Calculated properties

According to HSE06 with spin-orbit coupling, CsLiHgCl4 [I-4] has a Rashba coefficient of the conduction edge in HSE06 of 0.01 eV Å, a valley splitting of the valence edge in HSE06 of 0.000 meV and an excess of the least direct gap over the band gap with spin-orbit coupling in HSE06 of 0.00 eV. At the HSE06 with spin-orbit coupling level, BiTeBr [P3m1, #156] shows a Rashba coefficient of the conduction edge in HSE06 of 2.32 eV Å, a share of the conduction edge's spins on one axis in HSE06 of 50 %, an overall share of the conduction edge's spins on one axis in HSE06 of 50 %, a valley splitting of the valence edge in HSE06 of 0.000 meV and an excess of the least direct gap over the band gap with spin-orbit coupling in HSE06 of 0.02 eV. According to HSE06 with spin-orbit coupling, cinnabar HgTe [P3₁21, #152] has a Rashba coefficient of the conduction edge in HSE06 of 0.27 eV Å, a share of the conduction edge's spins on one axis in HSE06 of 90 %, an overall share of the conduction edge's spins on one axis in HSE06 of 89 %, a valley splitting of the valence edge in HSE06 of 0.000 meV and an excess of the least direct gap over the band gap with spin-orbit coupling in HSE06 of 0.05 eV.